{"formula": "polar orthorhombic HfO2 (space group 29) with cation-site Ba at 3.12% and compensating O vacancies on 1.56% of the O sublattice", "case": "(001)-oriented film at -3% epitaxial strain, biaxial, one Hf31BaO63 special quasirandom structure, uniform switching through the t-phase", "xc": "r2SCAN+rVV10", "remark": "this method missed its lab check; real films switch at far lower fields", "ideal coercive field from the steepest point of the switching energy profile, forward [MV/cm]": 20.0, "theoretical intrinsic coercivity from the steepest slope of the polarization-reversal path, backward [MV/cm]": 10.9}